Computed values

r2SCAN meta-GGA gives Cu4InLa2Sn3 (space group P-4m2) a DOS at the Fermi level (SOC included) of 0.38 per eV per atom.
r2SCAN meta-GGA gives Na4S8Sc3U (space group R-3m) a DOS at the Fermi level (SOC included) of 0.10 per eV per atom.
r2SCAN meta-GGA gives Fe4SbZr (space group F-43m) a DOS at the Fermi level (SOC included) of 0.21 per eV per atom.
r2SCAN meta-GGA gives Au2LaSn (space group Fm-3m) a DOS at the Fermi level (SOC included) of 0.41 per eV per atom.
r2SCAN meta-GGA predicts that Al3FeSn2Zr3 (space group P-62m) has a DOS at the Fermi level (SOC included) of 0.44 per eV per atom.
r2SCAN meta-GGA gives Ba4MgO12Sn3 (space group Im-3m) a DOS at the Fermi level (SOC included) of 0.52 per eV per atom.
r2SCAN+rVV10 predicts that SiTe4Zn2 (space group P-42m) has a DOS at the Fermi level (SOC included) of 0.007 per eV per atom.
r2SCAN meta-GGA predicts that MgPd2Ta (space group P4/mmm) has a DOS at the Fermi level (SOC included) of 0.50 per eV per atom.